First-principles data

compound, symmetry, system, method, surface energy per unit area [J/m²]
GeSiC (11-20), P3m1, 6.6 Å film, PET-OMat-S (machine-learned potential), 0.97